{"compound": "interstitial Si near the interface of Si4O5N2 on Si(001)", "system": "0.3 Å into the amorphous Si4O5N2 from interface 1, bonded to 1 N + 3 Si at charge +2, bonded to 1 O + 2 Si at charge -2", "method": "r²SCAN", "remark": "one site in one model; includes a wider rearrangement of the stack; the defect moves or rebonds away from this site; not converged with the cell's size; a charge may be bound only by the small cell; the same calculation in HSE06 missed its lab check", "effective correlation energy U (charge 0) [eV]": 3.59}